Computed values

rigid-ion Morse (force field) gives a (100)-oriented surface of Mn2Sn3O8 (C2/m, No. 12) (10.0-Å-thick slab) a surface energy of 0.63 J/m².
hybrid DFT (HSE06) predicts that N substituting for B in CrB4 (Immm) (1 in 24) has a density of states within about 0.4 eV of the Fermi level of 0.075 states/eV per atom.
HISS gives Se substituting for N (next to 4 W) in TaWN2 (P3m1) (6.25% Se) (remark: doubtful: the cells may differ in a second way, such as a distortion that only some of them made, so their differences needn't come from the stated change) a density of states within about 0.4 eV of the Fermi level of 0.242 states/eV per atom.
DFT (r2SCAN) predicts that a neutral gold antisite on the arsenic site (Au_As) in AuAsO3 (C2/m, No. 12) (30-atom supercell, referenced to the pure elements) has a formation energy of 4.84 eV.
HISS gives Ni3Cu2Al (C2/m, No. 12) a density of states within about 0.4 eV of the Fermi level of 0.233 states/eV per atom.
r2SCAN-L gives a free-standing 2D crystal of ZrGeSeTe3 (Cmc21, No. 36) (2 ML) an ionization energy of 4.87 eV.
SCAN+rVV10 gives MgCdHgTe3 (Cm, No. 8) (remark: doubtful: it includes the strain energy of another functional's geometry) a formation energy of -0.50 eV per atom.
PET-OMat-S (machine-learned potential) predicts that LuIrAl (P-62m, No. 189) has a volume of 18.5 Å³ per atom.
HISS gives ReCr2O6 (P42/mnm) a theoretical band gap of 2.19 eV.
DFT (r2SCAN) gives niobium-site bismuth (Bi_Nb) (site 1 of 2) in HfNbN2 (P-6m2, No. 187) (on 1 of 12 sublattice sites) a density of states within about 0.4 eV of the Fermi level of 0.285 states/eV per atom.
PBEsol+DMFT gives a (110)-oriented surface of V2WFe (Fm-3m, No. 225) (4.2-Å-thick slab) a theoretical band gap of 0.00 eV.
DFT (r2SCAN) gives MgZn2Hg2Se2Te3 (P1, No. 1) a density of 6.120 g/cm³, a mean distance to the nearest neighbour of 2.592 Å, a lattice constant a of 7.577 Å, a lattice constant b of 8.811 Å, a lattice constant c of 9.786 Å and a mean distance from Mg to its 4 nearest neighbours of 2.745 Å.